{"formula": "alpha-quartz germanium dioxide", "sg": "#152", "case": "complex of an O vacancy and a Ge vacancy (V_O–V_Ge), charge +1, spin 1/2, about C1 symmetry, nucleus: Ge with 4 O at 1.74 to 1.77 Å, 1.77 Å from the atom with the most spin", "xc": "PBEsol on HSE06 geometries", "nuclear quadrupole coupling constant CQ of ⁷³Ge [MHz]": 12.4, "spin density integrated over the atom's Voronoi cell [electrons]": -0.005}